Computed values

## non-crystalline In-Ga oxide of metal composition In:Ga = 2:1, O atom (bonded to 2 In and 1 Ga; 2.66 Å from the defect) at interstitial H (charge +1; as a hydroxyl; nearest metals In at 2.6 Å, In at 2.6 Å, In at 2.9 Å, In at 3.2 Å and Ga at 3.4 Å)
HSE06 on r2SCAN geometries results
remark: such values missed their lab check; a learned potential made the glass
quadrupole coupling C_Q of ¹⁷O: 4.87 MHz

## low-density amorphous InGaZnO$_4$ (5.24 g/cm³), O atom (bonded to 1 In and 2 Ga; 3.52 Å from the defect) at an O vacancy holding two H (charge 0; as two H on metals; the missing O was bonded to 2 Ga and 1 Zn; nearest metals Ga at 1.7 Å, Ga at 1.9 Å, Zn at 3.4 Å, In at 3.9 Å and Ga at 4.1 Å)
r²SCAN results
remark: such values missed their lab check; a learned potential made the glass
quadrupole coupling C_Q of ¹⁷O: 5.75 MHz
field-gradient asymmetry η: 0.31

## amorphous In2O3, O atom (bonded to 4 In at 2.05 to 2.30 Å), defect-free, quenched sample 1
HSE06 on r2SCAN geometries results
remark: such values missed their lab check; a learned potential made the glass
quadrupole coupling C_Q of ¹⁷O: 2.32 MHz

## non-crystalline In-Zn oxide of metal composition In:Zn = 5:1, O atom (bonded to 4 In; 2.63 Å from the defect) at interstitial H (charge -1; as a hydroxyl; nearest metals In at 2.4 Å, In at 2.6 Å, In at 2.6 Å, In at 2.9 Å and In at 3.0 Å)
LAK on r2SCAN geometries results
remark: such values missed their lab check; a learned potential made the glass; it may ionize in a larger cell; metals trap two of the electrons, and in HSE06 such forms are almost never as stable as charge +1; includes a lasting rearrangement of the glass
quadrupole coupling C_Q of ¹⁷O: -2.45 MHz

## amorphous InGaZnO_x (In/Ga/Zn molar ratio 4/2/3), O atom (bonded to 1 Ga and 3 Zn at 1.97 to 2.11 Å), defect-free, quenched sample 5
HSE06 on r2SCAN geometries results
remark: such values missed their lab check; a learned potential made the glass
quadrupole coupling C_Q of ¹⁷O: 4.48 MHz

## non-crystalline Ga-Zn oxide of metal composition Ga:Zn = 2:1, O atom (bonded to 3 Ga; 3.43 Å from the defect) at interstitial H (charge -1; as a hydroxyl; nearest metals Ga at 2.5 Å, Ga at 2.5 Å, Zn at 2.6 Å, Zn at 2.7 Å and Ga at 3.1 Å)
HSE06 on r2SCAN geometries results
remark: such values missed their lab check; a learned potential made the glass; metals trap two of the electrons, and in HSE06 such forms are almost never as stable as charge +1; includes a lasting rearrangement of the glass
quadrupole coupling C_Q of ¹⁷O: 5.16 MHz

## non-crystalline Ga-Zn oxide of metal composition Ga:Zn = 1:1, O atom (bonded to 1 Ga and 3 Zn; 3.51 Å from the defect) at an O vacancy holding one H (charge -1; as H on metal; the missing O was bonded to 2 Ga and 1 Zn; nearest metals Ga at 1.9 Å, Zn at 1.9 Å, Ga at 2.4 Å, Zn at 3.2 Å and Ga at 3.3 Å)
LAK on r2SCAN geometries results
remark: such values missed their lab check; a learned potential made the glass; metals trap two of the electrons, and in HSE06 such forms are almost never as stable as charge +1
quadrupole coupling C_Q of ¹⁷O: -1.87 MHz

## amorphous In-Zn oxide (In:Zn = 1:3), O atom (bonded to 2 In and 2 Zn; 3.80 Å from the defect) at interstitial H (charge -1; as a hydroxyl; nearest metals Zn at 2.3 Å, Zn at 2.5 Å, Zn at 2.6 Å, In at 2.7 Å and Zn at 3.0 Å)
r²SCAN results
remark: such values missed their lab check; a learned potential made the glass; it may ionize in a larger cell; metals trap two of the electrons, and in HSE06 such forms are almost never as stable as charge +1
quadrupole coupling C_Q of ¹⁷O: 3.25 MHz
field-gradient asymmetry η: 0.80

## amorphous InGaZnO_x (In/Ga/Zn molar ratio 1/2/1), O atom (of a hydroxyl; neighbours Ga at 2.15 Å (which has 5 O), In at 2.19 Å (6 O), In at 2.27 Å (3 O); H at 0.969 Å; 0.97 Å from the defect) at interstitial H (charge -1; as a hydroxyl; nearest metals In at 2.6 Å, Ga at 2.6 Å, In at 2.6 Å, Ga at 2.9 Å and Ga at 3.3 Å)
r²SCAN results
remark: such values missed their lab check; a learned potential made the glass; metals trap two of the electrons, and in HSE06 such forms are almost never as stable as charge +1; includes a lasting rearrangement of the glass
quadrupole coupling C_Q of ¹⁷O: -5.80 MHz
field-gradient asymmetry η: 0.26

## non-crystalline In-Zn oxide of metal composition In:Zn = 2:1, O atom (bonded to 3 In and 1 Zn; 2.62 Å from the defect) at interstitial H (charge -1; as H on metal; nearest metals Zn at 1.7 Å, In at 2.0 Å, Zn at 2.7 Å, In at 2.8 Å and In at 3.2 Å)
r²SCAN results
remark: such values missed their lab check; a learned potential made the glass; usually not the lowest form at this charge
quadrupole coupling C_Q of ¹⁷O: 0.63 MHz
field-gradient asymmetry η: 0.40

## amorphous InGaZnO_x (In/Ga/Zn molar ratio 5/1/3), O atom (bonded to 2 In, 1 Ga and 1 Zn; 3.47 Å from the defect) at an O vacancy holding one H (charge -1; as H on metal; the missing O was bonded to 2 In, 1 Ga and 1 Zn; nearest metals Ga at 2.0 Å, In at 2.2 Å, In at 2.2 Å, Zn at 2.3 Å and In at 3.4 Å)
HSE06 on r2SCAN geometries results
remark: such values missed their lab check; a learned potential made the glass; it may ionize in a larger cell; metals trap two of the electrons, and in HSE06 such forms are almost never as stable as charge +1
quadrupole coupling C_Q of ¹⁷O: 3.60 MHz

## amorphous InGaZnO_x (In/Ga/Zn molar ratio 1/3/6), O atom (bonded to 2 In and 2 Zn at 2.01 to 2.23 Å), defect-free, quenched sample 1
r²SCAN results
remark: such values missed their lab check; a learned potential made the glass
quadrupole coupling C_Q of ¹⁷O: 3.23 MHz
field-gradient asymmetry η: 0.23

## amorphous InGaZnO_x (In/Ga/Zn molar ratio 1/1/4), O atom (bonded to 1 Ga and 3 Zn; 3.99 Å from the defect) at an O vacancy (charge 0; the missing O was bonded to 4 Zn; nearest metals Zn at 1.7 Å, Zn at 1.8 Å, Zn at 2.0 Å, Zn at 2.1 Å and Zn at 2.8 Å)
r²SCAN results
remark: such values missed their lab check; a learned potential made the glass
quadrupole coupling C_Q of ¹⁷O: -1.31 MHz
field-gradient asymmetry η: 0.57

## amorphous InGaZnO_x (In/Ga/Zn molar ratio 2/1/2), O atom (bonded to 2 In and 2 Zn at 1.98 to 2.23 Å), defect-free, quenched sample 2
r2SCAN with semicore states results
remark: such values missed their lab check; a learned potential made the glass
quadrupole coupling C_Q of ¹⁷O: -1.90 MHz

## amorphous In-Ga oxide (In:Ga = 1:1), O atom (bonded to 1 In and 2 Ga at 1.86 to 2.16 Å), defect-free, quenched sample 1
LAK on r2SCAN geometries results
remark: such values missed their lab check; a learned potential made the glass; the sign means little, as η is near 1
quadrupole coupling C_Q of ¹⁷O: 3.45 MHz

## non-crystalline In-Ga oxide of metal composition In:Ga = 3:1, O atom (bonded to 3 In at 2.00 to 2.10 Å), defect-free, quenched sample 2
r²SCAN results
remark: such values missed their lab check; a learned potential made the glass
quadrupole coupling C_Q of ¹⁷O: 4.73 MHz
field-gradient asymmetry η: 0.27